First-principles data

PBEsol gives the (100) monoclinic MnFeS$_3$ surface (space group P2$_1$/m, #11) (thickness t = 11.1 Å) a work function of 5.33 eV.

PBEsol predicts that the (100) tetragonal Mn$_5$ZnGa$_2$ surface (space group I4/mmm, #139) (thickness t = 7.5 Å) (remark: doubtful) has a work function of 4.47 eV.

PBEsol gives the (110) tetragonal Au$_4$Si surface (space group I-42m, #121) (thickness t = 4.0 Å) (remark: doubtful) a work function of 4.79 eV.

HSE03 predicts that the (100) orthorhombic Mn$_3$B$_4$ surface (space group Immm, #71) (thickness t = 5.8 Å) (remark: doubtful) has a work function of 4.37 eV.

PBEsol gives the (010) surface of Pt5Sn (space group Cmmm) (11.9 Å film) a work function of 5.52 eV.

mBEEF predicts that the (110) surface of Au3In2Bi2 (space group C2/m) (8.1 Å film) (remark: doubtful: the cells may differ in a second way, such as a distortion that only some of them made, so their differences needn't come from the stated change) has a work function of 4.34 eV.

PBEsol predicts that the (110) tetragonal Sc$_2$RuNi surface (space group P4/mmm, #123) (thickness t = 13.5 Å) has a work function of 4.00 eV.

r2SCAN+rVV10 gives the (001) orthorhombic Pd$_2$Al surface (space group Pnma, #62) (thickness t = 7.8 Å) a work function of 4.55 eV.

optB88-vdW predicts that a (110) film of Ru4RhAl5 (about 9 Å thick ({310} on the underlying cubic axes)) has a work function of 4.51 eV.

PBEsol gives the (10-11) rhombohedral Ta$_3$Mo$_4$ surface (space group R-3m, #166) (thickness t = 11.4 Å) a work function of 3.92 eV.

HSE06 predicts that the (0001) surface of Pt2Ag (space group P-3m1) (14.0 Å film) has a work function of 5.94 eV.

r2SCAN gives the (101) tetragonal AuCu$_4$ surface (space group I4/mmm, #139) (thickness t = 10.7 Å) a work function of 4.59 eV.